Simulation summary

According to r²SCAN, the C_{O}-Va_{O} complex in bixbyite indium oxide (charge 0, atom: In with 4 O at 2.09 to 2.31 Å and 1 C at 2.12 Å, 2.1 Å from the defect) has a ground-state Bader charge of In of 1.52 e and a shift in the QTAIM atomic charge of In from its value in the defect-free crystal of -0.41 e.